Compound	Symmetry	System	Theory	Result
BaPdZn₂	R3̄m	+3.6% biaxial strain in the (0001) plane, other dimensions held	r²SCAN	DOS within ~0.2 eV of EF 0.529 states/eV per atom; average Fermi velocity 5.483 10⁵ m/s; total energy per atom referenced to zero strain 29.13 meV/atom; mean in-plane stress σ∥ (positive = tensile) 4.961 GPa
Ge2SiC	P-4m2	at 3 GPa	GFN1-xTB (tight binding)	DOS within ~0.2 eV of EF 0.095 states/eV per atom
BaAgZn2Ga	Imm2	at 4 GPa	HSE06	DOS within ~0.2 eV of EF 0.344 states/eV per atom
TiNb₂Si₂C₅	P3m1	-	r²SCAN	DOS within ~0.2 eV of EF 0.358 states/eV per atom
Ge₅Si₂C	P3m1	-1.5% uniaxial strain along [11-20]	GGA-PBEsol	DOS within ~0.2 eV of EF 0.097 states/eV per atom; total energy per atom referenced to zero strain 1.813 meV/atom; σ_uniaxial (tensile > 0) -2.001 GPa
W2Ru2CN	Imm2	-	HSE12s+SOC	DOS within ~0.2 eV of EF 0.526 states/eV per atom
TaPt₂Ag	I4/mmm	-	r²SCAN	DOS within ~0.2 eV of EF 0.459 states/eV per atom; average Fermi velocity 2.749 10⁵ m/s; ħω_p (directional average) 2.640 eV; ħω_p,ab 2.657 eV; free-carrier plasma energy in the c direction 2.607 eV; bulk resistivity × MFP, directional mean 27.96 10⁻¹⁶ Ω m²
In₃Al₂N₃P₂	R3m	on the lattice of Ga3Al2N3P2	r²SCAN	DOS within ~0.2 eV of EF 0.074 states/eV per atom
Mg3Pt2Au	P4/mmm	-	revTPSS	DOS within ~0.2 eV of EF 0.253 states/eV per atom
A15 Nb₃Ge	Pm3̄n	+3% uniaxial strain along [001], other dimensions held	GGA-PBEsol	DOS within ~0.2 eV of EF 1.230 states/eV per atom; σ_uniaxial (tensile > 0) 7.271 GPa
Y2ZrScP2	Immm	-	r²SCAN	DOS within ~0.2 eV of EF 1.054 states/eV per atom
CaGa₃Al	I4mm	at 2 GPa	PBEsol+D3(BJ)	DOS within ~0.2 eV of EF 0.186 states/eV per atom
ZrMoZn4	F-43m	+1% biaxial strain in the (111) plane, other dimensions held	LDA	DOS within ~0.2 eV of EF 0.491 states/eV per atom; total energy per atom referenced to zero strain 3.529 meV/atom; mean in-plane stress σ∥ (positive = tensile) 3.668 GPa
LaPtCu₄	P6̄m2	on the lattice of SrPtCu4	SCAN	DOS within ~0.2 eV of EF 0.459 states/eV per atom
NbCuNi₆	Cmmm	-1% biaxial strain in the (001) plane	HSE12	DOS within ~0.2 eV of EF 0.273 states/eV per atom; total energy per atom referenced to zero strain 2.464 meV/atom; mean in-plane stress σ∥ (positive = tensile) -3.382 GPa
MnP-type NiGe	-	+2% uniaxial strain along [001], other dimensions held	r²SCAN	DOS within ~0.2 eV of EF 0.330 states/eV per atom; total energy per atom referenced to zero strain 2.994 meV/atom; σ_uniaxial (tensile > 0) 3.451 GPa